crystal  symmetry  system  functional  electron effective mass m* [m0]
TiSiC2  P6_3mc  -4.5% uniaxial strain along [1-100]  GGA-PBE  0.40